Task: estimate the a collision-limit estimate on ωB97M(2)//PBE0-D3(BJ) result for the gas-phase reaction WCl5(SMe) → WCl5 + SMe (remark: not checked against measurements; spin-orbit coupling is treated only roughly).
Answer: maximum possible log10 k∞ at 200 °C, k∞ in s⁻¹ 2.2, maximum possible log10 k∞ at 300 °C, k∞ in s⁻¹ 5.0 and maximum possible log10 k∞ at 400 °C, k∞ in s⁻¹ 6.9

Task: estimate the a collision-limit estimate on ωB97M-V//PBE0-D3(BJ) result for the gas-phase reaction Zr(NHtBu)(OMe)3 → Zr(OMe)3 + NHtBu (remark: not checked against measurements).
Answer: maximum possible log10 k∞ at 200 °C, k∞ in s⁻¹ -22.4, maximum possible log10 k∞ at 300 °C, k∞ in s⁻¹ -14.8 and maximum possible log10 k∞ at 400 °C, k∞ in s⁻¹ -9.5

Q: What does a collision-limit estimate on PBE0-D3(BJ) give for the gas-phase reaction TaCl(OiPr)4 → TaCl(OiPr)3 + OiPr (remark: not checked against measurements)?
A: The maximum possible log10 k∞ at 200 °C, k∞ in s⁻¹ is -26.4, the maximum possible log10 k∞ at 300 °C, k∞ in s⁻¹ is -18.2 and the maximum possible log10 k∞ at 400 °C, k∞ in s⁻¹ is -12.5.

Task: estimate the a collision-limit estimate on PBE0-D3(BJ) result for the gas-phase reaction BMe(OH)2 → B(OH)2 + Me (remark: not checked against measurements).
Answer: maximum possible log10 k∞ at 200 °C, k∞ in s⁻¹ -29.3, maximum possible log10 k∞ at 300 °C, k∞ in s⁻¹ -21.0 and maximum possible log10 k∞ at 400 °C, k∞ in s⁻¹ -15.2

Task: estimate the a collision-limit estimate on CCSD(T)//PBE0-D3(BJ) result for the gas-phase reaction Ta(SiMe3)F4 → TaF4 + SiMe3 (remark: not checked against measurements).
Answer: maximum possible log10 k∞ at 200 °C, k∞ in s⁻¹ -8.4, maximum possible log10 k∞ at 300 °C, k∞ in s⁻¹ -3.7 and maximum possible log10 k∞ at 400 °C, k∞ in s⁻¹ -0.3

Task: estimate the a collision-limit estimate on ωB97M-V//PBE0-D3(BJ) result for the gas-phase reaction Mg(nacnac)2 → Mg(nacnac) + nacnac (nacnac: N,N'-dimethyl-2,4-pentanediiminato) (remark: not checked against measurements).
Answer: maximum possible log10 k∞ at 200 °C, k∞ in s⁻¹ -30.8, maximum possible log10 k∞ at 300 °C, k∞ in s⁻¹ -21.7 and maximum possible log10 k∞ at 400 °C, k∞ in s⁻¹ -15.3

Task: estimate the a collision-limit estimate on ωB97M-V//PBE0-D3(BJ) result for the gas-phase reaction MoCpMe(CO)3 → MoCpMe(CO)2 + CO (remark: not checked against measurements).
Answer: maximum possible log10 k∞ at 200 °C, k∞ in s⁻¹ 2.4, maximum possible log10 k∞ at 300 °C, k∞ in s⁻¹ 5.2 and maximum possible log10 k∞ at 400 °C, k∞ in s⁻¹ 7.1

Q: What does a collision-limit estimate on r2SCAN-D4//PBE0-D3(BJ) give for the gas-phase reaction WCl2 → WCl + Cl (remark: not checked against measurements; a ground state's spin is unsure)?
A: The maximum possible log10 k∞ at 200 °C, k∞ in s⁻¹ is -32.8, the maximum possible log10 k∞ at 300 °C, k∞ in s⁻¹ is -24.3 and the maximum possible log10 k∞ at 400 °C, k∞ in s⁻¹ is -18.4.